Task: estimate the DFT (LDA) result for PbTiO₃ (#11).
Answer: electron effective mass m* 0.83 m_0

Task: estimate the DFT (PBEsol) result for neutral As on the Sb site in Ga₆AlAs₅Sb₂ (#119) (28-atom simulation cell).
Answer: computed largest spacing between adjacent energy levels near the Fermi level 0.216 eV and computed HOMO-LUMO gap 0.216 eV

Task: estimate the HSEsol result for YMn₂Ga₄ (101) (#139) (8.0 Å thin film).
Answer: net spin moment 1.13 μB per atom

Task: estimate the v2-sregTM result for a neutral Al-site vacancy (site 1 of 8) in Al₈PAs₅Sb₂ (#8) (32-atom simulation cell) (remark: doubtful: the moment doesn't fit the electron count, so bands are partly filled on this k-mesh).
Answer: total spin moment ms of the cell 0.590 μ_B and largest local magnetic moment (spin contribution) 0.048 μ_B

Q: What does DFT (PBEsol) give for IrCoPtAl (#99)?
A: The mean atomic volume is 13.3 A^3/atom.

Task: estimate the hybrid DFT (HSE06) result for YGaAl₂N₄ (#6).
Answer: length of lattice vector a 5.248 Å, cell parameter along the b axis 3.284 Å and c-axis lattice parameter 5.751 Å

Q: What does AM05 give for a neutral Sn vacancy in Y2Cu2GeSn (P3m1) (24-atom cell)?
A: The density of states within about 0.4 eV of the Fermi energy is 0.396 states/eV per atom.

Task: estimate the optPBE-vdW result for substitutional Hg on the Zn site in CdZnSi₂As₄ (#82) (1 out of 8) (remark: doubtful: it includes the strain energy of another functional's geometry).
Answer: ΔE_sub 0.98 eV

Q: What does hybrid DFT (HSE06) give for CsRb₃Tl₂Cl₁₀ (#25)?
A: The average bond length from Rb to its 10 closest atoms is 3.708 Å.

Q: What does hybrid DFT (HSE06) give for Ba₃SrNb₂O₉ (#164)?
A: The length of lattice vector a is 5.929 Å and the c-axis lattice parameter is 7.703 Å.

Q: What does hybrid DFT (HSE06) give for Na₂LiPSe₄ (100) (#82) (14.2 Å thin film)?
A: The computed minimum direct energy gap is 2.541 eV.

Q: What does HISS give for the (010) surface of InGaB2As4 (P1) (3.7 Å film)?
A: The E_vac − E_VBM is 5.91 eV.